Simulation summary

Within DFT-LDA, the (100) CuAsSe2 surface in Pna21, No. 33 (7.6 Å thick film) (remark: doubtful: it includes the strain energy of another functional's geometry) is found to have a surface energy of 0.31 J/m².
Within r2SCAN meta-GGA, the (110) surface of VMnFeAl in F-43m (4.0 Å film) (remark: doubtful) is found to have a surface energy of 1.93 J/m².
The (110) surface of Pd5Te in C2/m (9.2 Å film) was studied in GGA-PBEsol, where its surface energy equals 1.23 J/m².
Within r2SCAN meta-GGA, the (100) surface of AgHg2AlS4 in I-42m (8.6 Å film) is found to have a surface energy of 0.39 J/m².
the (001) Sc2Pd2Ga surface in Immm, No. 71 (11.5 Å thick film) was studied in PBEsol+D3(BJ)+SOC (remark: doubtful: it includes the strain energy of another functional's geometry), where its surface energy equals 2.02 J/m².
Within r2SCAN meta-GGA, the (10-10) TlCoCl3 surface in P63/mmc, No. 194 (11.7 Å thick film) (remark: doubtful: the run may have ended in a false, metastable or unconverged electronic or spin state) is found to have a surface energy of 0.22 J/m².
Within SevenNet-0 (machine-learned potential), the (001) surface of MnGaGe in I4/mmm (5.7 Å film) is found to have a surface energy of 0.47 J/m².
The (110) surface of RbAuSeS2 in C2/c (10.9 Å film) was studied in DFT-LDA (remark: doubtful: it includes the strain energy of another functional's geometry), where its surface energy equals 0.34 J/m².
Within PET-OMat-S (machine-learned potential), the (001) MgMnF4 surface in C2/c, No. 15 (5.5 Å thick film) is found to have a surface energy of 0.63 J/m².
Within r2SCAN meta-GGA, the (010) Fe3Si4 surface in C2/m, No. 12 (7.2 Å thick film) is found to have a surface energy of 1.86 J/m².
Within GGA-PBEsol, the (110) Sc4Rh5In surface in P4/mmm, No. 123 (9.1 Å thick film) is found to have a surface energy of 1.71 J/m².
Within HSE06 hybrid DFT, the (11-20) Ti2RhNiSb2 surface in R3m, No. 160 (8.4 Å thick film) (remark: doubtful: it includes the strain energy of another functional's geometry) is found to have a surface energy of 1.35 J/m².
Within SevenNet-l3i5 (machine-learned potential), the (100) IrNi3B2 surface in C2/m, No. 12 (11.3 Å thick film) is found to have a surface energy of 2.81 J/m².
Within HSE06 hybrid DFT, the (100) YTi2Al4 surface in I4/mmm, No. 139 (10.3 Å thick film) (remark: doubtful: it includes the strain energy of another functional's geometry) is found to have a surface energy of 1.84 J/m².
The (10-10) surface of LaAg2Sn in P63/mmc (12.4 Å film) was studied in GGA-PBEsol, where its surface energy equals 1.11 J/m².
the (001) Hf3TiIn surface in Cmcm, No. 63 (4.4 Å thick film) was studied in PET-OMAD-S (machine-learned potential), where its surface energy equals 1.45 J/m².
the (001) TaPt3Ni surface in C2/c, No. 15 (8.9 Å thick film) was studied in SOGGA (remark: doubtful: it includes the strain energy of another functional's geometry), where its surface energy equals 2.42 J/m².
Within GGA-PBEsol, the (001) In3Te surface in Pnma, No. 62 (6.5 Å thick film) is found to have a surface energy of 0.30 J/m².
the (010) YIrGe surface in Pnma, No. 62 (4.3 Å thick film) was studied in PET-MAD-S 1.6 (machine-learned potential), where its surface energy equals 1.50 J/m².
Within HSE06 hybrid DFT, the (110) YAl surface in Pm-3m, No. 221 (7.6 Å thick film) (remark: doubtful: it includes the strain energy of another functional's geometry) is found to have a surface energy of 1.23 J/m².
the (010) Ag5F6 surface in C2/m, No. 12 (14.6 Å thick film) was studied in HISS (remark: doubtful: it includes the strain energy of another functional's geometry), where its surface energy equals 0.54 J/m².
the (100) TiPd2Au4 surface in C2/m, No. 12 (9.0 Å thick film) was studied in HSE06 hybrid DFT (remark: doubtful: it includes the strain energy of another functional's geometry), where its surface energy equals 1.36 J/m².
The (110) surface of MnGaB in Cmmm (8.3 Å film) was studied in HSE06 hybrid DFT (remark: doubtful: it includes the strain energy of another functional's geometry), where its surface energy equals 0.56 J/m².
Within HSE06 hybrid DFT, the (11-20) surface of RuAgCu2 in P3m1 (5.3 Å film) (remark: doubtful: it includes the strain energy of another functional's geometry) is found to have a surface energy of 1.53 J/m².